Sn1 Tb1 Te1 (space group P4/nmm); r2SCAN, with independent particles; imaginary refractive index k of the film at 193 nm 2.27; film refractive index at 193 nm 1.34
Cr1 F7 Mg1 Na2 (space group Imma); r²SCAN (remark: the magnetic order is undecided); largest atom-resolved magnetic moment 2.40 Bohr magnetons; μ_0M_s 0.26 T; E(lowest non-FM order) − E(FM) 0.0 meV per magnetic atom
tin(II) tetraborate (space group Pmn21); Slack's formula on r2SCAN's elastic constants; κ_lat at 300 K from Slack's equation 28.49 W/(m K)
Sr4Nb5O15 (space group C2/m); r²SCAN; formation energy -3.1 eV/atom
Ag6 Mg3 Zn1 (space group P21/m); r²SCAN; bulk modulus 81 GPa
PdB2O4 (space group I-42d); r2SCAN0; low-frequency dielectric constant 6
Ni2 P3 V1 (space group Pnma); r²SCAN; magnetic moment 0.0 μB/atom
barium monosilicide (space group Cmcm); optB86b-vdW; volumetric mass density 4.49 g cm⁻³; formation energy with respect to competing phases -26 meV per atom; total density of states (TDOS) at E_F 0.31 per eV per atom [observed: density = 4.433 g/cm³ (X-ray)]